Task: estimate the r2SCAN result for MnZrGeN<sub>3</sub> (space group P-1).
Answer: net magnetization 0.0 μ_B/atom

Q: What does r²SCAN+U give for CsCr<sub>2</sub>OsO<sub>6</sub> (space group P6<sub>3</sub>/mcm) (remark: the magnetic order is undecided)?
A: The net magnetization is 0.0 μ_B/atom.

Q: What does r2SCAN give for Mg4SnB2 (space group I4/mmm)?
A: The net magnetization is 0.0 μ_B/atom.

Q: What does r2SCAN give for Tl5Y3S12 (space group C2/m)?
A: The net magnetization is 0.0 μ_B/atom.

Task: estimate the r²SCAN+U result for BaMnNbO<sub>5</sub> (space group P-1) (remark: the magnetic order is undecided).
Answer: net magnetization 0.2 μ_B/atom

Task: estimate the r2SCAN result for VWN3 (space group Fddd).
Answer: net magnetization 0.0 μ_B/atom

Task: estimate the r²SCAN+rVV10 result for BaNdAgTe<sub>3</sub> (space group Cmcm) (remark: 4f moments left out).
Answer: net magnetization 0.0 μ_B/atom

Task: estimate the r²SCAN+rVV10 result for HfFe<sub>3</sub>Ag<sub>2</sub>As<sub>4</sub> (space group P2<sub>1</sub>/m).
Answer: net magnetization 0.1 μ_B/atom

Q: What does r2SCAN give for W4MnSi2 (space group Ima2)?
A: The net magnetization is 0.0 μ_B/atom.

Task: estimate the r2SCAN result for K<sub>6</sub>MgSi<sub>8</sub> (space group I-42m).
Answer: net magnetization 0.0 μ_B/atom

Task: estimate the r²SCAN+rVV10 result for CuC5 (space group P-3m1).
Answer: net magnetization 0.0 μ_B/atom

Q: What does r2SCAN give for Co<sub>3</sub>Pt<sub>2</sub>O<sub>7</sub> (space group P3)?
A: The net magnetization is 0.1 μ_B/atom.